DFT results

Calculations on the etch step F2(g) → F (on the site's neighbour Si) + F (on the site's own Si), with the surface's Si-Si parted (the first reaction of F2 near the Si-Si back bond of (*Si)(*SiH)SiF2; once the site has reacted with 1 HF) on Si(110), with one H on each top Si atom (1.25 nm² cell) with r2SCAN+rVV10 (remark: the saddle may be that of another motion) yield an outward dipole moment of the cell at the TS relative to the unreacted surface of -0.01 e Å and a Hirshfeld charge on the reacting Si atom at the transition state of 0.29 e.